With RPBE on rescaled PBEsol geometries, we obtain for cleavage through a sheet of Be on Co sites in the (0001) plane of Co (space group P63/mmc) (4.78 Be per nm² or 1 per 4 primitive cells of the plane, neutral cell, cut between atomic planes 1.98 Å apart) (remark: not checked against measurements) an energy per unit cross-sectional area to cleave into two relaxed surfaces of 3.74 J/m^2.
Calculations on (111) cleavage through a layer of substitutional Cr on Cu sites in copper (space group Fm-3m, cubic) (4.52 Cr per nm² or 1 per 4 primitive cells of the plane, neutral cell, cut between atomic planes 2.06 Å apart) with DFT-r2SCAN (remark: not checked against measurements) yield an energy per unit cross-sectional area to cleave into two relaxed surfaces of 3.09 J/m^2.
With r2SCAN+rVV10 on r2SCAN geometries, we obtain for cleavage through a sheet of Bi on Al sites in the (111) plane of Al (space group Fm-3m) (3.63 Bi per nm² or 1 per 4 primitive cells of the plane, neutral cell, cut between atomic planes 2.30 Å apart) (remark: not checked against measurements; the guests' form in the crystal is probably only metastable) an energy per unit cross-sectional area to cleave into two relaxed surfaces of 0.853 J/m^2.
Calculations on cleavage fracture on (110) planes in lithium fluoride (space group Fm-3m, cubic) (with a stepped cut in a cell of 3.99 × 5.64 Å) with HSE06 on r2SCAN geometries (remark: not checked against measurements) yield a work of cleavage into two relaxed surfaces with the energetically most favourable structure found at the r2SCAN level of 1.129 J/m^2.
Calculations on cleavage fracture on (11-20) planes in ruthenium (space group P6_3/mmc, hexagonal) (cut between atomic planes 1.35 Å apart) with RPBE on rescaled r2SCAN geometries (remark: not checked against measurements; may be of another magnetic state) yield an ideal work of separation to form two surfaces relaxed with (1×1) periodicity of 6.25 J/m^2, an ideal work of separation W_sep to create two unrelaxed surfaces of 6.40 J/m^2 and a σ_max of the rigid traction–separation curve (estimated at the r²SCAN peak position) of 39.7 GPa.
Calculations on (111) cleavage through a layer of substitutional Sn on Au sites in gold (space group Fm-3m, cubic) (3.39 Sn per nm² or 1 per 4 primitive cells of the plane, neutral cell, cut between atomic planes 2.38 Å apart) with r2SCAN+rVV10 on r2SCAN geometries (remark: not checked against measurements) yield an energy per unit cross-sectional area to cleave into two relaxed surfaces of 2.00 J/m^2.